DFT results

[ωB97M-V//ωB97X-D3(BJ)] gaseous Co(NH2NH)Cp: ground-state spin multiplicity (2S+1) = 2
[one-shot HSE06 on r2SCAN+rVV10 orbitals and geometries] free-standing HfO2 slab (parent phase: monoclinic P21/c, orientation: (-111), cation layers: 5), with 4 × (O added as a peroxide) on each face per 44 Å² cell (remark: not checked against measurements; the k-mesh can miss a band edge): E_ea relative to the bulk conduction-band edge (mean of both sides) = 3.94 eV
[rev-vdW-DF2//r2SCAN+rVV10] α-cristobalite SiO2(101) with 4.9 single silanols per nm², etch step (*O)3Ti(OH) + HF(g) + H2O(g) → (*O)3TiF + H2O(g) + H2O(g) (HF replacing OH, with H2O as the proton's relay; Ti in place of the reacting Si atom), 1.63 nm² cell (remark: r2SCAN+rVV10 missed its lab check on barriers; a barrierless path may exist; a higher saddle may lie on the way; the saddle covers only a later part of the step; the saddle covers only part of the step): reverse barrier from the adsorbed products = 0.19 eV
[RPBE] Ni-site Si at the [1-10] symmetric tilt Σ3 (112) grain boundary in CsCl-type NiAl, one solute atom per 0.80 nm² (remark: not checked against measurements): energy change on moving the solute from a substitutional site in bulk NiAl to the most stable segregation site = -0.53 eV
[DFT (r2SCAN)] an SnS-type monolayer of SnTe, at -2% strain along the zigzag axis with the other axis held, in a form with the polar displacement turned along the zigzag axis, on the polar form's lattice (remark: not checked against measurements): energy referenced to the polar state = 31.10 meV per 4-atom cell
[LC-ωPBE-D3(BJ)/SMD//B3LYP-D4] the aqueous cleavage of the Si-O bond of SiF3-OSi(NH2)3 (a cluster model of silicon oxynitride) by water (helped by H3PO4), 3 further explicit waters, etchant at 1 mol/L, associative path (remark: this method missed its lab check; no saddle was found, so a constrained structure stands in for it): Gibbs free energy change at 25 °C from the separated reactants to transition state 1 (Si-O bond-forming step) = 6.3 kJ/mol
[HSE06 (relaxed in HSE06)] F on O's site in amorphous In-Ga-Zn oxide (In:Ga:Zn = 1:2:1), at an O site originally bonded to Ga at 1.84 Å, Zn at 1.92 Å, In at 2.10 Å (remark: a learned potential made the glass; not checked against measurements; one site in one model): energy change on filling the oxygen vacancy from ½F2 (charge 0 before and +1 after, Fermi level at the conduction band edge, negative if favourable) = -4.37 eV, energy change on filling the oxygen vacancy from ½F2 (charge +2 before and +1 after, Fermi level at the conduction band edge, negative if favourable) = -4.52 eV
[DFT (r2SCAN)] tetragonal (P42/nmc) Hf0.5Zr0.5O2 with Y on 6.25% of the cation sites and compensating vacancies on 1.56% of the O sites, clamped to the polar phase's (001) plane at -2% biaxial strain, in its own lowest orientation, one quasi-random Hf15Zr15Y2O63 cell (remark: not checked against measurements): theoretical E_gap (counting any defect levels) = 4.57 eV
[r2SCAN+rVV10] W/o-Hf0.5Zr0.5O2/W stack in short circuit ((001)-oriented Pca2_1 film, (110)-oriented metal), 8 cation planes thick, ordered alloy, bcc W strained to fit the film, abrupt single-domain model, polarization counted from cubic fluorite, with 1/6 O removed for each outermost cation at its top interface, polarized away from the top interface, planes counted from the interface that the polarization points away from (remark: not checked against measurements): electronic density of states D(E_F) in cation layer 7 = 0.0083 per eV per cation, electronic density of states D(E_F) in cation layer 8 = 0.21 per eV per cation
[scalar-relativistic PBE0] neutral C atom interacting with a neutral Nb atom in vacuum, lowest electronic state found, relative to the separate atoms (remark: not checked against measurements): pair potential V(r) at r = 0.125 Å = 11343.8 eV, pair potential V(r) at r = 0.15 Å = 8189.4 eV, pair potential V(r) at r = 0.2 Å = 4792.5 eV, pair potential V(r) at r = 0.25 Å = 3101.8 eV, pair potential V(r) at r = 0.3 Å = 2065.0 eV, pair potential V(r) at r = 0.35 Å = 1410.0 eV
[r2SCAN+rVV10] Hf0.5Zr0.5O2:Y,Sc (P21/c monoclinic), Y on 3.12% and Sc on 3.12% of cation sites, compensating vacancies on 1.56% of O sites, stress-free, one quasi-random Hf15Zr15YScO63 cell: Born effective charge Z* of Y (average) = 3.95 e, Born effective charge Z* of Hf (average) = 5.15 e, Born effective charge Z* of Zr (average) = 5.23 e, Born effective charge Z* of Sc (average) = 3.80 e, Born effective charge Z* of O (average) = -2.59 e
[DFT (r2SCAN)] melt-quenched amorphous InGaZnO4 (quench rate 3 K/ps), O atom (bonded to 2 In and 1 Ga at 1.84 to 2.11 Å), defect-free, quenched sample 3 (remark: such values missed their lab check; a learned potential made the glass): ¹⁷O NMR quadrupolar coupling parameter C_Q = 5.98 MHz, asymmetry parameter η of the electric field gradient tensor = 0.04
[r2SCAN+rVV10] InMe3 adsorbed on Si0.5Ge0.5(100)-(2×1), with one Cl on each dimer atom, coverage 0.82 per nm², intact (remark: not checked against measurements; partly dissociated, with a bond stretched by over 18%; one random arrangement of the alloy; at best metastable, as a reacted form is lower in r2SCAN+rVV10; a bond of the surface opens): adsorption energy E_ads (negative = exothermic) = -0.56 eV
[RPBE//r2SCAN+rVV10] (010)-oriented YF3 surface, reaction Y* + 3 F* + 3 HNMe2(g) → Y vacancy + Y(NMe2)3(g) + 3 HF(g) at a top Y atom (originally bonded to 8 F), 1.66 nm² cell (remark: r2SCAN+rVV10 missed its lab check on which materials etch): energy of the overall reaction per atom removed = 8.09 eV
[rev-vdW-DF2] PO adsorbed on Al3Sc(111) exposing both Al and Sc atoms: net Bader charge of the adsorbate = -1.88 e, work function shift on adsorption at 1 adsorbate per 1.16 nm² = 0.16 eV, highest adsorbate normal-mode frequency (harmonic approximation) = 540 cm^-1
[r2SCAN+rVV10] F-adsorbed TiN(100) (θ = 8.4 F/nm², initially adsorbate-free surface), removal of one surface atom as TiF(g), 0.71 nm² cell (remark: not checked against measurements; an upper bound): E_rem, lowest value among the sites found, any ligands sourced from the surface = 7.48 eV
[B2GP-PLYP-D3(BJ)//ωB97X-D3(BJ)] gas-phase dissociation B(CH2SiMe3)Cl2 → BCl2 + CH2SiMe3 (remark: not checked against measurements): bond strength (BDE, 0 K) = 4.60 eV
[rev-vdW-DF2] Ta(CH3C(CH2)(CH3)N)(N(CH3)2)3 adsorbed on Al-terminated Al3Ta(110) (remark: some starts fell apart, so it may be short-lived): smallest bond length between Ta of the adsorbate and Al of the surface = 2.87 Å, d_min(Ta_ads-Ta_surf) = 2.99 Å, smallest bond length between C of the adsorbate and Al of the surface = 2.02 Å, smallest bond length between N of the adsorbate and Al of the surface = 1.96 Å, length of the C–C bond in the adsorbed state = 1.54 Å, r_max(Ta–N), adsorbate-internal bonds = 2.34 Å
[r2SCAN+rVV10] wurtzite GaN in which Mg replaces 6.25% of the cations and 2.08% of the N sites are left vacant for charge compensation, stress-free, one quasi-random Ga45Mg3N47 cell, lowest unconstrained path found for polarization reversal in 48 formula units (remark: not checked against measurements): polarization switching barrier = 100.2 meV per formula unit
[harmonic transition-state theory on r2SCAN+rVV10//rev-vdW-DF2] elementary step NHN* + * → N2* + H* on Mo(111) (remark: the same calculation in rev-vdW-DF2 missed its lab check on barriers): base-10 logarithm of the forward reaction rate constant in s⁻¹ at 200 °C = 5.7, base-10 logarithm of the forward reaction rate constant in s⁻¹ at 300 °C = 7.0, base-10 logarithm of the forward reaction rate constant in s⁻¹ at 400 °C = 8.0, lg(k_rev/s⁻¹) at 300 °C, site-normalised, unit coverages = -0.3
[PBE0-D3(BJ)//ωB97X-D3(BJ)] e + Ru(CO)4(THF) → Ru(CO)4⁻ + THF (dissociative attachment, gas phase), thf: tetrahydrofuran (remark: not checked against measurements): minimum energy thermochemically required for the reaction at 0 K = -1.33 eV
[r2SCAN-D4//ωB97X-D3(BJ)] Rh(O2CH)2 → Rh(O2CH) + O2CH (gas phase) (remark: not checked against measurements): bond strength (BDE, 0 K) = 3.95 eV
[DFT-PBEsol] hydroxyl-terminated α-Al2O3(0001) (15.3 μ-OH/nm²), band of the symmetric Mo-F stretch of F bonded to Mo (mixed with the bend of OH bonded to two Al; one mode per cell) at the reacting site after the step O-H* + O-MoF5* → (O)2MoF4* + HF (earlier: MoF6 binds at O-H and loses F as HF), 1.4 nm² cell (remark: not checked against measurements; the product may have lower forms; less sure, as it couples to atoms that were held): IR intensity per cell with the field normal to the surface = 41 km/mol
[RPBE//rev-vdW-DF2] the reaction CHOH* → CH* + OH* on Ir(111): reaction barrier measured from the adsorbed reactant = 0.78 eV
[hybrid DFT (HSE06)] monoclinic (P21/c) Hf0.5Zr0.5O2 with Zn on 3.12% of the cation sites and compensating vacancies on 1.56% of the O sites, stress-free, one quasi-random Zr16Hf15ZnO63 cell (remark: not checked against measurements): mean optical dielectric constant = 4.35
[r2SCAN-D4//ωB97X-D3(BJ)] intermediate in the gas-phase exchange of ligands between TaCl5 and Al(CH3)3 to give Ta(CH3)Cl4 and Al(CH3)2Cl, singlet, with both the old and the new bonds (remark: not checked against measurements): ΔH(298 K) relative to separated reactants = -76.9 kJ/mol
[B2GP-PLYP-D3(BJ)//ωB97X-D3(BJ)] gas-phase ion-pair formation e⁻ + SiH3(OiPr) → SiH2(OiPr)⁺ + H⁻ + e⁻ (remark: not checked against measurements): minimum energy thermochemically required for the reaction at 0 K = 10.03 eV
[LC-ωPBE-D3(BJ)/SMD//B3LYP-D4] NH3 attack on a Si(OH)2F-OSiH3 cluster representing SiO2 with Si–O bond rupture in aqueous medium, 3 further explicit waters, etchant at 1 mol/L, associative path (remark: this method missed its lab check): ΔG‡(25 °C, largest rise from reactants or any earlier minimum) = 88.5 kJ/mol, log₁₀(k_TST/s⁻¹) per bond (25 °C, [etchant] = 1 M) = -2.7
[r2SCAN+rVV10//rev-vdW-DF2] reaction MoBr* → Mo* + Br* on Mo/N-terminated β-Mo2N(001) (remark: this method puts whole depositions too far uphill): ΔE of reaction with adsorbates at infinite separation = 0.32 eV
[rev-vdW-DF2//r2SCAN+rVV10] Cu2O(100) with 5.6 bridging OH per nm² (a model of copper's native oxide), reaction O-H* + Ru(EtCp)2 → O-Ru(EtCp)* + EtCpH (Ru(EtCp)2 = bis(ethylcyclopentadienyl)ruthenium), 1.43 nm² cell (remark: r2SCAN+rVV10 missed its lab check on barriers): activation energy E_a referenced to the adsorbed state = 2.22 eV, transition-state level, with the zero of energy at the separated reactants = 1.34 eV
[r2SCAN+rVV10//rev-vdW-DF2] NH(ads) on Ru(10-11), 0.93 nm² cell: E_form per adsorbate (mean, 13.0 nm⁻², reference states NH3(g), H2(g)) = -0.19 eV, E_form per adsorbate (mean, 15.1 nm⁻², reference states NH3(g), H2(g)) = 0.14 eV
[LAK] NiScGe in Pnma, no. 62, r2SCAN structure, axes b < a < c: ballistic-limit conductance per cross-sectional area, current crossing the (111) plane = 0.509 ×10¹⁵ S/m²